Computed values

[LDA] Br₂NbSSe (space group P-1, no. 2) (remark: doubtful): electron effective mass = 1.83 m_0
[WC] Cu2InAlO4 (space group C2/m): electron effective mass = 0.47 m_0
[PBE] ordered Cd₀.₅Zn₀.₅Se₀.₂₅Te₀.₇₅ (space group Pmm2, no. 25): electron effective mass = 0.06 m_0
[LDA] ordered GeSe₀.₂₅S₀.₇₅ (space group R3m, no. 160): electron effective mass = 0.33 m_0
[PBE+D3(BJ)] InGaAl3P2As3 (space group Cm): electron effective mass = 0.09 m_0
[PBE+D3(BJ)] ordered In₀.₅Ga₀.₁Al₀.₄P (space group Pm, no. 6) (remark: doubtful): electron effective mass = 0.39 m_0
[PBE] Ga2Ge2O7 (space group C2/c): electron effective mass = 0.29 m_0
[r2SCAN+D4] ordered In₄Se₀.₅S₂.₅ (space group P2/m, no. 10): electron effective mass = 0.15 m_0